Calculations on the (11-20) facet of rhombohedral Cd₅SeTe₄ in R3m, no. 160 (9.2 Å thick film) with GGA-PBE yield a valence band maximum below the vacuum level of 5.39 eV. With GGA-PBEsol, we obtain for hexagonal molybdenum mononitride in P6₃/mmc, no. 194 a density of electronic states g(E) within roughly 0.4 eV on either side of the Fermi level of 0.415 states/eV per atom. Calculations on rhombohedral zinc silicon nitride in R3m, no. 160 with PET-OMAD-S+D3(BJ) (machine-learned potential) yield a K0 of 192 GPa. With optB88-vdW, we obtain for neutral antisite Pt on the Bi sublattice in cubic La₃Pt₃Bi₄ in I-43d, no. 220 (40-atom supercell, referenced to the pure elements) (remark: doubtful: it includes the strain energy of another functional's geometry) a defect formation enthalpy ΔHf of 0.43 eV.